crystal	symmetry	system	theory	remark	result
cobalt aluminide	Pm-3m	free-standing 0.73 nm thick (111) film, 9-layer slab, Al-terminated on both sides	DFT (PBEsol)	not checked against measurements	formation energy per atom relative to the bulk compound at 0 K (chemical potential of excess atoms taken from aluminum metal) 0.382 eV/atom; surface energy per nominal area at 0 K (excess atoms referenced to Al metal) 2.00 J/m2
Mo	Im-3m	free-standing 0.79 nm diameter [110] nanowire, 14 atoms per repeat	RPBE on rescaled r2SCAN geometries	not checked against measurements	per-atom excess energy E_exc vs. bulk (0 K) 1.445 eV/atom; effective surface energy γ_eff at 0 K (excess energy per nominal area) 2.89 J/m2
scandium trialuminide	Pm-3m	free-standing 0.8 nm diameter [100] nanowire, 12 atoms per unit cell, composition Al9Sc3	PBEsol on rescaled r2SCAN geometries	not checked against measurements	per-atom excess energy E_exc vs. bulk (0 K) 0.977 eV/atom; effective surface energy γ_eff at 0 K (excess energy per nominal area) 1.84 J/m2
aluminum	Fm-3m	free-standing 2.99 nm thick (111) film, 13 monolayers	r2SCAN meta-GGA	not checked against measurements	per-atom excess energy E_exc vs. bulk (0 K) 0.061 eV/atom; effective surface energy γ_eff at 0 K (excess energy per nominal area) 0.92 J/m2
platinum	Fm-3m	free-standing 3.05 nm thick (110) film, 22 monolayers	r2SCAN on rescaled PBEsol geometries	not checked against measurements	per-atom excess energy E_exc vs. bulk (0 K) 0.129 eV/atom; effective surface energy γ_eff at 0 K (excess energy per nominal area) 2.07 J/m2
elemental silver	Fm-3m	free-standing 0.78 nm diameter [110] nanowire, 8 atoms per period	r2SCAN meta-GGA	not checked against measurements	per-atom excess energy E_exc vs. bulk (0 K) 0.588 eV/atom; effective surface energy γ_eff at 0 K (excess energy per nominal area) 1.06 J/m2
molybdenum phosphide	P-6m2	free-standing 3.02 nm thick (0001) film, 19-layer slab, Mo-terminated on both sides	RPBE on rescaled r2SCAN geometries	not checked against measurements	formation energy per atom relative to the bulk compound at 0 K (chemical potential of excess atoms taken from molybdenum metal) 0.176 eV/atom; surface energy per nominal area at 0 K (excess atoms referenced to Mo metal) 2.92 J/m2
titanium monosilicide	Pnma	free-standing 0.73 nm thick (010) film, 4 monolayers	r2SCAN meta-GGA	not checked against measurements	per-atom excess energy E_exc vs. bulk (0 K) 0.508 eV/atom; effective surface energy γ_eff at 0 K (excess energy per nominal area) 2.01 J/m2
titanium mononitride	Fm-3m	free-standing 3.06 nm thick (111) film, 25-layer slab, Ti-terminated on both sides	RPBE on rescaled r2SCAN geometries	not checked against measurements	formation energy per atom relative to the bulk compound at 0 K (chemical potential of excess atoms taken from titanium metal) 0.061 eV/atom; surface energy per nominal area at 0 K (excess atoms referenced to Ti metal) 1.54 J/m2
AlPt	P213	free-standing 1.46 nm diameter [111] nanowire, 98 atoms per unit cell, composition Al49Pt49	RPBE on rescaled r2SCAN geometries	not checked against measurements	per-atom excess energy E_exc vs. bulk (0 K) 0.431 eV/atom; effective surface energy γ_eff at 0 K (excess energy per nominal area) 1.70 J/m2
tungsten carbide	P-6m2	free-standing 1.26 nm thick (10-10) film, asymmetric slab of 10 atomic layers, C-terminated top surface	PBEsol on rescaled r2SCAN geometries	not checked against measurements	per-atom excess energy E_exc vs. bulk (0 K) 0.410 eV/atom; effective surface energy γ_eff at 0 K (excess energy per nominal area) 4.00 J/m2
osmium	P63/mmc	free-standing 0.87 nm diameter [10-10] nanowire, 20 atoms per period	PBEsol on rescaled r2SCAN geometries	not checked against measurements	per-atom excess energy E_exc vs. bulk (0 K) 1.731 eV/atom; effective surface energy γ_eff at 0 K (excess energy per nominal area) 4.31 J/m2
tantalum metal	Im-3m	free-standing 1.06 nm diameter [100] nanowire, 16 atoms per period	PBEsol on rescaled r2SCAN geometries	not checked against measurements; run without spin, though it may be magnetic	per-atom excess energy E_exc vs. bulk (0 K) 1.151 eV/atom; effective surface energy γ_eff at 0 K (excess energy per nominal area) 2.73 J/m2
tungsten	Im-3m	free-standing 2.24 nm thick (110) film, 10 monolayers	RPBE on rescaled r2SCAN geometries	not checked against measurements	per-atom excess energy E_exc vs. bulk (0 K) 0.280 eV/atom; effective surface energy γ_eff at 0 K (excess energy per nominal area) 3.10 J/m2
molybdenum disilicide	I4/mmm	free-standing 1.28 nm diameter [001] nanowire, 75 atoms per unit cell, composition Mo25Si50	PBEsol on rescaled r2SCAN geometries	not checked against measurements	per-atom excess energy E_exc vs. bulk (0 K) 0.671 eV/atom; effective surface energy γ_eff at 0 K (excess energy per nominal area) 2.58 J/m2
cobalt	P63/mmc	free-standing 0.43 nm thick (10-10) film, slab of 4 atomic layers cleaved to leave Co 0.71 Å above the underlying plane on each face	RPBE on rescaled PBEsol geometries	not checked against measurements	per-atom excess energy E_exc vs. bulk (0 K) 0.636 eV/atom; effective surface energy γ_eff at 0 K (excess energy per nominal area) 1.99 J/m2
NiSi2	Fm-3m	free-standing 1.71 nm thick (110) film, 9 atomic layers	PBEsol on rescaled r2SCAN geometries	not checked against measurements	per-atom excess energy E_exc vs. bulk (0 K) 0.128 eV/atom; effective surface energy γ_eff at 0 K (excess energy per nominal area) 1.35 J/m2
Cu	Fm-3m	free-standing 0.18 nm thick (100) film, 1 atomic layer	r2SCAN meta-GGA	not checked against measurements	per-atom excess energy E_exc vs. bulk (0 K) 1.373 eV/atom; effective surface energy γ_eff at 0 K (excess energy per nominal area) 1.72 J/m2
gold	Fm-3m	free-standing 3.1 nm thick (111) film, 13 monolayers	PBEsol on rescaled r2SCAN geometries	not checked against measurements	per-atom excess energy E_exc vs. bulk (0 K) 0.068 eV/atom; effective surface energy γ_eff at 0 K (excess energy per nominal area) 0.98 J/m2
iridium	Fm-3m	free-standing 2.32 nm thick (110) film, 17 monolayers	r2SCAN meta-GGA	not checked against measurements	per-atom excess energy E_exc vs. bulk (0 K) 0.241 eV/atom; effective surface energy γ_eff at 0 K (excess energy per nominal area) 3.12 J/m2
zirconium mononitride	Fm-3m	free-standing 0.69 nm thick (100) film, 3 monolayers	RPBE on rescaled r2SCAN geometries	not checked against measurements	per-atom excess energy E_exc vs. bulk (0 K) 0.257 eV/atom; effective surface energy γ_eff at 0 K (excess energy per nominal area) 1.16 J/m2
Nb	Im-3m	free-standing 0.99 nm diameter [111] nanowire, 12 atoms per repeat	r2SCAN meta-GGA	not checked against measurements; the relaxation wasn't fully converged; magnetic here, unlike the bulk, perhaps spuriously	per-atom excess energy E_exc vs. bulk (0 K) 1.087 eV/atom; effective surface energy γ_eff at 0 K (excess energy per nominal area) 2.35 J/m2
platinum silicide	Pnma	free-standing 0.54 nm thick (010) film, 3 monolayers	r2SCAN meta-GGA	not checked against measurements	per-atom excess energy E_exc vs. bulk (0 K) 0.542 eV/atom; effective surface energy γ_eff at 0 K (excess energy per nominal area) 1.56 J/m2
nickel monoaluminide	Pm-3m	free-standing 0.2 nm thick (110) film, thickness of 1 atomic plane	RPBE on rescaled r2SCAN geometries	not checked against measurements	per-atom excess energy E_exc vs. bulk (0 K) 1.102 eV/atom; effective surface energy γ_eff at 0 K (excess energy per nominal area) 1.47 J/m2